DFT results

Formula & System & Theory & Remark & Result \\
\hline
carbon diffusion from below toward the Ru(10$\bar{1}$1) surface & 1.5 C atoms/nm², from its most stable site up to 2.15 Å deep to that on the surface & rev-vdW-DF2 & this method missed its lab check & overall energy barrier without zero-point correction 0.04 eV; shift in activation energy due to zero-point vibrations -0.02 eV; frequency prefactor evaluated at 300 °C 7.5e+12 s⁻¹ \\
α-cristobalite SiO$_2$(101) slab with 4.9 single Si–OH groups per square nanometer of surface & reaction O-SiH3* + OH → O-SiH2(OH)* + H (ligand's substitution by a radical; following O-H* + SiH3(NiPr2) → O-SiH3* + HNiPr2; the grafted Si is bonded to one O of the surface), 1.63 nm² cell & rev-vdW-DF2//r2SCAN+rVV10 & not checked against measurements; no saddle was found & overall ΔE‡ including the desorption step (greatest rise from any state to any that follows it) 0.09 eV \\
amorphous HfO$_2$ with 6.7 F/nm² & ligand transfer F* + GaCl3 → Cl* + GaFCl2, which hands Cl to a top Hf atom (originally bonded to 5 F and 1 O), 1.19 nm² cell & rev-vdW-DF2//r2SCAN+rVV10 & r2SCAN+rVV10 missed its lab check on barriers; a higher saddle may lie on the way; a lower path may exist; a more strongly bound state lies off this path; one patch of a glass that a learned potential made; the barrier may be largely the molecule's release from another site; the surface is metastable, as it has a lower form & E$_a$,overall (largest rise from any state to a later one, incl. desorption) 1.83 eV \\